DFT results

When Yb2Sc2O in P4/mmm (at 8 GPa) is calculated with PBEsol+SOC, the density of states within about 0.2 eV of the Fermi level is 1.111 states/eV per atom. When Sc2RhCoGa4 in Amm2 is calculated with DFT-PBEsol, the density of states within about 0.2 eV of the Fermi level is 0.706 states/eV per atom. When Nb3ZrBi2P2 in P3m1, trigonal is calculated with DFT-r2SCAN, the density of states within about 0.2 eV of the Fermi level is 0.547 states/eV per atom, the shear modulus (Hill average) is 57.37 GPa, the Young's modulus (Hill average) is 149.6 GPa, the elastic constant C11 is 180.0 GPa, the elastic constant C12 is 85.95 GPa and the elastic constant C13 is 109.1 GPa. We ran optB88-vdW on LiUFe4Sb4 in Cmmm, orthorhombic and found that its density of states within about 0.2 eV of the Fermi level is 0.866 states/eV per atom, its spin polarisation near the Fermi level is 36.61 % and its largest spin moment on one atom is 2.386 μB.